Calculated properties

Crystal  Space group  Method  Remark  Result
Al3Cu3Hf3Ir2Ni  No. 44  MACE-MPA-0 (machine-learned potential)  -  shear modulus (Hill average) 35.41 GPa; Young's modulus (Hill average) 99.28 GPa; highest zone-centre vibration of the computed cell 284.9 cm⁻¹; energy of mixing from HfIrCuAl and HfNiCuAl in the F-43m structure -7.523 meV/atom; Poisson's ratio (Hill average) 0.402; longitudinal speed of sound in a polycrystal 4.347 km/s
AuCuNa2Te2  No. 187  MACE-MPA-0 (machine-learned potential)  -  shear modulus (Hill average) 12.13 GPa; Young's modulus (Hill average) 32.61 GPa; elastic constant C11 98.11 GPa; elastic constant C12 59.31 GPa; elastic constant C13 13.26 GPa; elastic constant C33 28.63 GPa
SrPtAs2O8  C2/m  SevenNet-l3i5+D3(BJ) (machine-learned potential)  -  shear modulus (Hill average) 33.57 GPa; Young's modulus (Hill average) 85.91 GPa; Poisson's ratio (Hill average) 0.280; longitudinal speed of sound in a polycrystal 4.428 km/s; transverse speed of sound in a polycrystal 2.449 km/s; elastic Debye temperature 338.2 K
CoNbNiSi2  No. 119  HSE06 hybrid DFT  doubtful  shear modulus (Hill average) 96.79 GPa; Young's modulus (Hill average) 249.2 GPa; elastic constant C11 300.1 GPa; elastic constant C12 129.8 GPa; elastic constant C13 146.2 GPa; elastic constant C33 311.7 GPa
CsAgHgSe2  I-4m2  PET-OMat-S+D3(BJ) (machine-learned potential)  -  shear modulus (Hill average) 8.30 GPa; Young's modulus (Hill average) 22.57 GPa; elastic constant C11 52.80 GPa; elastic constant C12 15.27 GPa; elastic constant C13 18.86 GPa; elastic constant C33 34.12 GPa
AlIr2MnY  No. 119  MACE-MPA-0 (machine-learned potential)  not the ground state  shear modulus (Hill average) 37.48 GPa; Young's modulus (Hill average) 102.3 GPa; elastic constant C11 167.0 GPa; elastic constant C12 92.80 GPa; elastic constant C13 111.0 GPa; elastic constant C33 176.5 GPa
Ag3Cs2NaRb2S4  No. 42  PET-OMat-S (machine-learned potential)  -  shear modulus (Hill average) 11.45 GPa; Young's modulus (Hill average) 28.90 GPa; Poisson's ratio (Hill average) 0.262; longitudinal speed of sound in a polycrystal 2.822 km/s; transverse speed of sound in a polycrystal 1.604 km/s; elastic Debye temperature 174.1 K
BaInO6I  P312  GAM  -  shear modulus (Hill average) 34.17 GPa; Young's modulus (Hill average) 89.30 GPa; elastic constant C11 161.9 GPa; elastic constant C12 81.49 GPa; elastic constant C13 41.86 GPa
BaIr2Pd  R3m  MACE-MPA-0 (machine-learned potential)  -  shear modulus (Hill average) 29.67 GPa; Young's modulus (Hill average) 78.73 GPa; elastic constant C11 178.7 GPa; elastic constant C12 77.67 GPa; elastic constant C13 33.06 GPa; elastic constant C33 92.04 GPa
Br4K2Te  No. 139  DFT (PBEsol)  -  shear modulus (Hill average) 5.85 GPa; Young's modulus (Hill average) 14.91 GPa; elastic constant C11 28.17 GPa; elastic constant C12 6.51 GPa; elastic constant C13 3.95 GPa
CuPd2Sc  No. 123  PET-OMAD-S (machine-learned potential)  -  shear modulus (Hill average) 65.48 GPa; Young's modulus (Hill average) 170.5 GPa; elastic constant C11 210.5 GPa; elastic constant C12 110.0 GPa; elastic constant C13 111.3 GPa; elastic constant C33 203.2 GPa
AgAl2CuSe2Te2  No. 1  PET-OMAD-S (machine-learned potential)  -  shear modulus (Hill average) 20.58 GPa; Young's modulus (Hill average) 55.10 GPa; highest zone-centre vibration of the computed cell 342.4 cm⁻¹; energy of mixing from CuAlSeTe and AgAlSeTe in the Cc structure 6.395 meV/atom; Poisson's ratio (Hill average) 0.339; longitudinal speed of sound in a polycrystal 4.019 km/s
AgBr5Sr2  No. 15  PET-OMat-S (machine-learned potential)  -  shear modulus (Hill average) 8.09 GPa; Young's modulus (Hill average) 21.94 GPa; Poisson's ratio (Hill average) 0.357; longitudinal speed of sound in a polycrystal 2.819 km/s; transverse speed of sound in a polycrystal 1.331 km/s; elastic Debye temperature 141.9 K
Y2ZnAl  P4/mmm  PET-OMAD-S (machine-learned potential)  -  shear modulus (Hill average) 34.50 GPa; Young's modulus (Hill average) 86.85 GPa; energy relative to the Fm-3m structure -2.18 meV/atom; Poisson's ratio (Hill average) 0.259; longitudinal speed of sound in a polycrystal 4.587 km/s; transverse speed of sound in a polycrystal 2.617 km/s
As4CdPb2Zn  No. 82  PET-OMat-S (machine-learned potential)  -  shear modulus (Hill average) 19.90 GPa; Young's modulus (Hill average) 51.92 GPa; elastic constant C11 58.95 GPa; elastic constant C12 35.78 GPa; elastic constant C13 36.30 GPa; elastic constant C33 64.12 GPa
Mg4SnGeO8  F-43m  rigid-ion Morse (force field)  -  shear modulus (Hill average) 62.03 GPa; Young's modulus (Hill average) 163.8 GPa; elastic constant C11 204.6 GPa; elastic constant C12 126.0 GPa; elastic constant C44 84.28 GPa; Poisson's ratio (Hill average) 0.321
RhSeY  No. 216  SevenNet-0 (machine-learned potential)  -  shear modulus (Hill average) 13.07 GPa; Young's modulus (Hill average) 37.60 GPa; elastic constant C11 121.3 GPa; elastic constant C12 90.84 GPa; elastic constant C44 11.81 GPa; Poisson's ratio (Hill average) 0.438
Cd3HgSe3Te2Zn  No. 8  Stillinger-Weber (force field)  -  shear modulus (Hill average) 24.11 GPa; Young's modulus (Hill average) 62.55 GPa; highest zone-centre vibration of the computed cell 297.1 cm⁻¹; energy of mixing from Cd3Zn2Se3Te2 and Cd3Hg2Se3Te2 in the Cm structure 1.993 meV/atom; Poisson's ratio (Hill average) 0.297; longitudinal speed of sound in a polycrystal 3.645 km/s
Ba2Cu6Ga3Sr  No. 12  MACE-MPA-0 (machine-learned potential)  -  shear modulus (Hill average) 22.31 GPa; Young's modulus (Hill average) 57.44 GPa; highest zone-centre vibration of the computed cell 197.3 cm⁻¹; energy of mixing from BaCu2Ga and SrCu2Ga in the R-3m structure 2.312 meV/atom; Poisson's ratio (Hill average) 0.287; longitudinal speed of sound in a polycrystal 3.588 km/s
SiTeS  Ima2  PET-OMat-S+D3(BJ) (machine-learned potential)  -  shear modulus (Hill average) 8.88 GPa; Young's modulus (Hill average) 22.19 GPa; highest zone-centre vibration of the computed cell 539.8 cm⁻¹; Poisson's ratio (Hill average) 0.249
AlCoHfRu  No. 216  PET-OMat-S (machine-learned potential)  -  shear modulus (Hill average) 93.93 GPa; Young's modulus (Hill average) 241.1 GPa; elastic constant C11 318.8 GPa; elastic constant C12 118.8 GPa; elastic constant C44 90.07 GPa; Poisson's ratio (Hill average) 0.283
Ag4In4Ti3Zr  No. 215  DFT (PBEsol)  -  shear modulus (Hill average) 36.35 GPa; Young's modulus (Hill average) 97.33 GPa; highest zone-centre vibration of the computed cell 218.1 cm⁻¹; energy of mixing from ZrAgIn and TiAgIn in the F-43m structure 7.404 meV/atom; Poisson's ratio (Hill average) 0.339; longitudinal speed of sound in a polycrystal 4.462 km/s
Pt4Pd6LiAg  I4/mmm  MACE-MPA-0 (machine-learned potential)  -  shear modulus (Hill average) 52.29 GPa; Young's modulus (Hill average) 140.7 GPa; elastic constant C11 193.6 GPa; elastic constant C12 140.1 GPa; elastic constant C13 127.5 GPa; elastic constant C33 185.6 GPa
PPdSr  No. 194  PET-OMAD-S (machine-learned potential)  -  shear modulus (Hill average) 34.03 GPa; Young's modulus (Hill average) 89.01 GPa; elastic constant C11 151.1 GPa; elastic constant C12 89.98 GPa; elastic constant C13 37.52 GPa; elastic constant C33 99.88 GPa